Simulation summary

Ge7STe6 [R-3m, No. 166] / SevenNet-0 (machine-learned potential) (remark: without LO-TO splitting) / highest phonon wavenumber at q = 0 (without LO–TO splitting): 184 cm^-1
MgHf3C4 [Pm-3m] / MACE-MPA-0 (machine-learned potential) / ΔEf: -0.49 eV atom⁻¹
Pd3Pt3Ag2 [P2/m, No. 10] / r²SCAN / volume: 15.5 Å3/atom
RuPtO4 [Cmmm] / SevenNet-l3i5 (machine-learned potential) / volume: 11.2 Å3/atom
KSiH3 [P21/m] / PBEsol / ΔEf: -0.15 eV atom⁻¹
Sc4In3N7 [R3m, No. 160], ε = -4.5% along [0001], all other strain components zero / DD-r2SCANH / theoretical Eg: 2.01 eV
Ni2AuSn2 [P3m1, No. 156], P = 12 GPa / LDA / volume: 15.2 Å3/atom
T′-lanthanum copper oxide, +2% equibiaxial strain in (110) / PBEsol+DMFT (remark: doubtful: the run may have ended in a false, metastable or unconverged electronic or spin state) / largest screened d-shell local moment in the paramagnetic phase: 0.127 μB / largest unscreened (instantaneous) d-shell local moment: 0.705 μB / quasi-particle mass in units of the bare band mass: 1.332
Ca4Au2SbP [P2/m] / HSE06 (remark: doubtful: the gap is so narrow that the bands may be crossed or inverted) / theoretical Eg: 0.14 eV
MgCaZn3O5 [Imm2, No. 44] / r²SCAN / ΔEf: -2.10 eV atom⁻¹
LiBaZnF6 [P312, No. 149] / PBEsol (remark: doubtful: a missing or small moment may come from starting with too little spin, or none) / electronic DOS in a window of about ±0.2 eV centered on the Fermi energy: 1.009 states/eV per atom
HfZrCoNi [Amm2, No. 38] / SevenNet-0 (machine-learned potential) / min. optical phonon freq. at Γ (imag. as negative): 84.08 cm^-1
Ge7Si [Cm, No. 8], strained +2.25% in shear between [100] and [010] / LDA / strain-induced change in total energy: 1.542 meV atom⁻¹ / shear stress τ: 0.992 GPa
Sn6SiO8 [F-43m, No. 216], strained +1.12% in shear between [110] and [001] / DD-r2SCANH+SOC / theoretical Eg: 2.98 eV
MnRuCoAl [F-43m, No. 216] / HSE06 / electronic DOS in a window of about ±0.2 eV centered on the Fermi energy: 0.531 states/eV per atom / spin polarization ratio near the Fermi energy: -24.64 % / highest spin magnetic moment among all atomic sites: 4.054 μB
TaNb2Mo5 [I4/mmm, No. 139] / PBEsol / stiffness matrix element C33: 440.9 GPa / stiffness matrix element C44: 85.44 GPa / Poisson's ratio νH in the Hill approximation: 0.315 / polycrystalline P-wave velocity: 5.948 km/s / aggregate shear-wave velocity VS: 3.094 km/s / ΘD (elastic): 408.6 K